Simulation summary

r²SCAN predicts that PdVGeSi [Pm] has an average DOS within approximately ±0.2 eV of the Fermi level of 0.555 states/eV per atom.

PBE predicts that Cs₃NbAl₂C₃ [P6̄2m] (remark: doubtful) has a Hill shear modulus of 19.12 GPa, a Hill Young's modulus EH of 50.99 GPa, an elastic constant C11 of 127.3 GPa, an elastic constant C12 of 89.69 GPa, an elastic constant C13 of 4.60 GPa and an elastic constant C33 of 68.12 GPa.